Calculated properties

Crystal, Symmetry, Case, Functional, Result
CdZn₃S₄, Amm2, +1.6% biaxial strain in the (001) plane, r²SCAN, mean atomic volume 21.2 Å³ per atom
Al₂O₃, Cmc2₁, +1% biaxial strain in the (001) plane, r²SCAN, strain energy 1.857 meV/atom; mean biaxial stress (tension positive) 2.515 GPa
BeZn₃S₄, P4̄3m, -, BEEF-vdW, E_f -0.91 eV/atom
BaSiS₃, C2/m, -, SevenNet-0+D3(BJ) (machine-learned potential), E_f -1.49 eV/atom